Pmmn RuB2(100) on Fm-3m Cu(110), fit 4
functional: r²SCAN+rVV10
interface separation energy: 3.43 J m-2
shortest distance across the interface: 1.99 Å
contact potential difference Φ(RuB2) − Φ(Cu): 0.633 eV